Computed values

DFT-r2SCAN predicts that SrPtSn₂ (Cmcm) has an absorption cross section per unit volume of a small sphere in water from 400 to 700 nm of 19 μm²/μm³ and an absorption cross section per unit volume of a small sphere in water from 700 to 1350 nm of 9.5 μm²/μm³.